{"compound": "tetragonal SrC2", "space_group": "P42/mnm, no. 136", "method": "vdW-DF-cx", "lowest ω_opt(Γ) (< 0 if imaginary) [cm^-1]": -86.11}
{"compound": "rhombohedral GaAl3AsSb3", "space_group": "R3m, no. 160", "system": "uniaxial strain ∥ [1-100]: -3%", "method": "PET-OMat-S+D3(BJ) (machine-learned potential)", "lowest ω_opt(Γ) (< 0 if imaginary) [cm^-1]": 35.93}
{"compound": "cubic Sr3CaAu", "space_group": "Pm-3m, no. 221", "method": "vdW-DF-cx", "lowest ω_opt(Γ) (< 0 if imaginary) [cm^-1]": 43.13}
{"compound": "Al3P2As", "space_group": "P-4m2", "system": "at 4 GPa", "method": "DFT (PBEsol)", "lowest ω_opt(Γ) (< 0 if imaginary) [cm^-1]": 70.68, "orientation-averaged phonon thermal conductivity at 300 K [W/(m·K)]": 31.90, "lattice thermal conductivity perpendicular to the c axis at 300 K [W/(m·K)]": 37.21, "lattice thermal conductivity κL along c at 300 K [W/(m·K)]": 21.29, "mean phonon thermal conductivity κph at 300 K, excluding phonon-isotope scattering [W/(m·K)]": 31.90}
{"compound": "rhombohedral MgZnSe2", "space_group": "R3m, no. 160", "system": "at p = 1.5 GPa", "method": "DFT (PBEsol)", "lowest ω_opt(Γ) (< 0 if imaginary) [cm^-1]": 46.42, "orientation-averaged phonon thermal conductivity at 300 K [W/(m·K)]": 10.91, "lattice thermal conductivity perpendicular to the c axis at 300 K [W/(m·K)]": 11.42, "lattice thermal conductivity κL along c at 300 K [W/(m·K)]": 9.875, "mean phonon thermal conductivity κph at 300 K, excluding phonon-isotope scattering [W/(m·K)]": 11.39}
{"compound": "B1 InN", "system": "uniaxial strain ∥ [110]: -1.5%", "method": "DFT (r2SCAN)", "lowest ω_opt(Γ) (< 0 if imaginary) [cm^-1]": 254.1}
{"compound": "rhombohedral TiTa3V2N6", "space_group": "R32, no. 155", "method": "PET-OMat-S (machine-learned potential)", "lowest ω_opt(Γ) (< 0 if imaginary) [cm^-1]": 149.7}
{"compound": "monoclinic Cu3AsTe2Se2", "space_group": "C2, no. 5", "system": "uniaxial strain ∥ [001]: +1%", "method": "DFT (r2SCAN)", "lowest ω_opt(Γ) (< 0 if imaginary) [cm^-1]": 58.52}